Computed values

crystal; case; theory; remark; Hf 4f7/2 core ionization energy (relative to the vacuum level of the surface with no adsorbate, calibrated using one experimental peak) [eV]
OH-terminated m-HfO₂(1̄11) (terminal OH: 2.3 nm⁻², bridging OH: 2.3 nm⁻²); "surface Hf atom (bonded to 6 O, and to N of the adsorbate; 1.5 Å below the adsorbate-free surface's top heavy atom) beside the adsorbed product of the step O-Ta(NtBu)(NEt2)2* + H2O → O-Ta(NtBu)(NEt2)(OH)* + HNEt2 (earlier: Ta(NtBu)(NEt2)3 binds at O-H and loses NEt2 as HNEt2), coverage = 0.76/nm2"; HSE06 ΔSCF on r²SCAN+rVV10 geometries; "its lab check passed, but had no case like this; its calibration, in a metal, may not carry over; the product may have lower forms; less sure for a transition metal in a compound"; 21.22